formula, case, method, remark, result
COOH adsorbed on Ir(111) precovered with 7.8 Cl per nm², 1.03 nm² cell, rev-vdW-DF2, "this method missed its lab check on clean surfaces; the layer rearranges into a higher form than its reference, and a lower one may exist; the search may have missed a lower arrangement of the layer", "formation energy E_f with respect to gaseous H2O, CH4 and H2 1.56 eV; shift in adsorption energy vs. the clean surface (positive if weaker) 0.54 eV"
N vacancy close to the Si3N4/GaN interface for the two polar orientations of GaN, "Si3N4/GaN interface #2 (N-polar, (000-1)), 3.7 Å on the amorphous Si3N4 side, bonded to 3 Si, E_F at the valence-band top of GaN, N2 molecules as reference", DFT (r2SCAN), one site in one model; not checked against measurements, "formation energy, charge state +1 0.95 eV"
In substituting for Si near the a-SiO2/a-InGaZnO4 interface, "5.8 Å into the amorphous SiO2 from interface 2, at a site bonded to 4 O, Fermi level at the VBM of amorphous InGaZnO4, against tetragonal In and Si", hybrid DFT (HSE06), one site in one model; not converged with the cell's size; a hybrid's energy for a metal is a doubtful reference; not checked against measurements, "formation energy, charge state +2 4.36 eV; formation energy, charge state +1 5.71 eV"
CH2 adsorbed on the Mo(321) surface precovered with 7.2 × 10^14 CH3/cm², in-plane cell area 1.11 nm², r2SCAN+rVV10//rev-vdW-DF2, the same calculation in rev-vdW-DF2 missed its lab check on clean surfaces; the search may have missed a lower arrangement of the layer, E_form using CH4 gas and H2 gas as references 0.35 eV; shift in adsorption energy vs. the clean surface (positive if weaker) 0.09 eV
SiCl3 adsorbed on Si-terminated Mo3Si(110) precovered with 11.8 O per nm², in-plane cell area 1.35 nm², optB88-vdW//rev-vdW-DF2, the same calculation in rev-vdW-DF2 missed its lab check on clean surfaces; the surface itself rearranges; the layer has a lower arrangement that the search missed, "formation energy E_f with respect to gaseous HCl, SiH4 and H2 -3.26 eV"
a Si vacancy near the interface of Hf0.5Zr0.5O2/SiO2 on Si(001), "7.2 Å into the Si from interface 1, the upper (001) face of Si against SiO2, at a site bonded to 4 Si, Fermi level at the VBM of Si, against Si", DFT (r2SCAN), one site in one model; the defect moves or rebonds away from this site; not checked against measurements, "formation energy, charge state -1 4.32 eV"
adsorbed Al(CH2CHCH2) on Al-terminated Ni2Al3(10-11), -, rev-vdW-DF2, this method missed its lab check, "formation energy relative to Al(s), CH4(g) and H2(g) 2.19 eV"
NH2 adsorbed on the Rh(111) surface precovered with 9.9 × 10^14 CO/cm², in-plane cell area 1.01 nm², rev-vdW-DF2, this method missed its lab check on clean surfaces, E_form using NH3 gas and H2 gas as references -0.14 eV; shift in adsorption energy vs. the clean surface (positive if weaker) 0.34 eV